rVV10 predicts that the neutral point defect Vac_Li in Li1 O4 Rb1 W1 (#82) (28-atom cell) has a net spin moment of the cell of 0.999 μB and a largest spin moment on one atom of 0.095 μB.

HSE predicts that the neutral point defect Mn_Ti in In1 Mn1 S3 Ti1 (#63) (36-atom cell) (remark: not the ground state; doubtful) has a net spin moment of the cell of 29.22 μB and a largest spin moment on one atom of 4.477 μB.

r²SCAN predicts that the neutral point defect Vac_As (site 2 of 3) in As3 Ga1 In5 P3 (#8) (36-atom cell) (remark: doubtful) has a net spin moment of the cell of 0.250 μB and a largest spin moment on one atom of 0.027 μB.

GGA-PBEsol gives a neutral Cl vacancy in CsCrVCl6 (P312) (27-atom cell) a net spin moment of the cell of 19 μB and a largest spin moment on one atom of 3.398 μB.

r2SCAN+rVV10 predicts that a neutral Mo vacancy in VMoF6 (R-3) (32-atom cell) has a net spin moment of the cell of 14 μB and a largest spin moment on one atom of 1.886 μB.

r²SCAN gives the neutral point defect Vac_Mg in Mg1 Mo1 O4 (#63) (36-atom cell) a net spin moment of the cell of 2 μB and a largest spin moment on one atom of 0.496 μB.

GGA-PBEsol gives the point defect P_O (site 1 of 4) in Ge1 O4 Sr2 (#14) (1 in 16) a net spin moment of the cell of 1 μB and a largest spin moment on one atom of 0.363 μB.

GGA-PBEsol gives the neutral point defect Nb_Hf (site 1 of 2) in C5 Cr2 Hf2 Nb1 (#160) (40-atom cell) (remark: doubtful: the cells may differ in a second way, such as a distortion that only some of them made, so their differences needn't come from the stated change) a net spin moment of the cell of 3.49 μB.

GGA-PBEsol gives the neutral point defect Vac_O in Ca1 O4 Ru1 (#80) (24-atom cell) a net spin moment of the cell of 0.000 μB and a largest spin moment on one atom of 0.806 μB.

r²SCAN predicts that the neutral point defect Kᵢ in Bi1 Cl6 In1 K2 (#146) (30-atom cell) has a net spin moment of the cell of 1 μB and a largest spin moment on one atom of 0.420 μB.

r²SCAN gives the point defect Br_S in Np4 O3 S1 (#221) (1 in 4) a net spin moment of the cell of 62.02 μB and a largest spin moment on one atom of 3.862 μB.

GGA-PBEsol gives the point defect Cd_Ta in trirutile ZnTa₂O₆ (1 in 8) (remark: doubtful: the moment doesn't fit the electron count, so bands are partly filled on this k-mesh) a net spin moment of the cell of 1.362 μB and a largest spin moment on one atom of 0.191 μB.

HSE predicts that a neutral Br vacancy in CsO4Br (I41/amd) (24-atom cell) (remark: doubtful: the run may have ended in a false, metastable or unconverged electronic or spin state) has a net spin moment of the cell of 3 μB and a largest spin moment on one atom of 0.515 μB.

GGA-PBEsol predicts that the point defect O_N (site 2 of 3) in Al2 As5 Ga6 N3 (#1) (1 in 6) (remark: doubtful) has a net spin moment of the cell of 0.196 μB and a largest spin moment on one atom of 0.009 μB.

PBEsol+U gives the point defect Ga_Ti in beta-Ba₂TiO₄ (1 in 4) a net spin moment of the cell of 0.999 μB and a largest spin moment on one atom of 0.500 μB.

r²SCAN gives Hf substituting for Lu in YLu2TaO7 (Cmcm) (1 in 8) a net spin moment of the cell of 1 μB and a largest spin moment on one atom of 0.154 μB.

DFT-LDA predicts that the point defect Au_Zn in ZnSiO₃ ilmenite (1 in 8) has a net spin moment of the cell of 0.999 μB and a largest spin moment on one atom of 0.503 μB.

GGA-PBEsol gives the neutral point defect Vac_Ga (site 2 of 8) in ordered GaP₀.₈₇₅As₀.₁₂₅ (#1) (32-atom cell) (remark: doubtful) a net spin moment of the cell of 0.164 μB and a largest spin moment on one atom of 0.034 μB.

r²SCAN predicts that the point defect Ag_Mg in Cd1 Mg1 O3 Zn1 (#12) (1 in 6) has a net spin moment of the cell of 1 μB and a largest spin moment on one atom of 0.429 μB.

r²SCAN predicts that the point defect As_S in Cs1 La1 S2 (#166) (1 in 14) has a net spin moment of the cell of 0.999 μB and a largest spin moment on one atom of 0.337 μB.

AM05 predicts that the neutral point defect Vac_Ge (4-fold site) in Ge4 Hf1 N8 Si1 (#160) (28-atom cell) (remark: doubtful) has a net spin moment of the cell of 0.313 μB and a largest spin moment on one atom of 0.136 μB.

r2SCAN+D3(BJ) predicts that the point defect As_Se (site 4 of 5) in ordered Hf₀.₅Zr₀.₅S₀.₇₅Se₁.₂₅ (#1) (1 in 10) (remark: doubtful) has a net spin moment of the cell of 0.330 μB and a largest spin moment on one atom of 0.082 μB.

WC gives a neutral Al vacancy in a sheet of NaAlP2Se6 (40-atom cell) (remark: doubtful: the moment doesn't fit the electron count, so bands are partly filled on this k-mesh) a net spin moment of the cell of 2.119 μB and a largest spin moment on one atom of 0.236 μB.

GGA-PBEsol predicts that the neutral point defect Liᵢ in Bi1 O3 Sr1 (#146) (30-atom cell) has a net spin moment of the cell of 1 μB and a largest spin moment on one atom of 0.167 μB.